Formula, Space group, Method, Remark, Result
Ca2PtPd, Fm-3m, HSEsol, -, lowest optical phonon at the zone centre (negative if imaginary) 67.68 cm⁻¹
FrCs2I2Br, Cm, r²SCAN, without LO-TO splitting, top optical phonon 80 cm⁻¹